First-principles data

Q: What does r²SCAN+rVV10 give for the etch step (*O)3SiF + MeOH(g) → (*O)2SiF(OCH3) + *OH (MeOH breaking the Si-O back bond) on α-cristobalite SiO2(101) at a single-silanol coverage of 4.9 groups/nm² (1.63 nm² cell)?
A: The position of the slab's highest filled level prior to reaction, with the vacuum level set to zero is -8.21 eV, the vacuum-referenced lowest unoccupied eigenvalue of the slab prior to the step is -1.53 eV and the out-of-plane dipole change per cell at the transition state (relative to the surface before reaction, positive outwards) is 0.31 e Å.